{"formula": "gas-phase ion-pair formation e⁻ + AlMe3(OMe2) → AlMe3⁻ + Me2O⁺ + e⁻", "xc": "CCSD(T)//ωB97X-D3(BJ)", "remark": "not checked against measurements", "thermochemical threshold energy at 0 K [eV]": 10.83}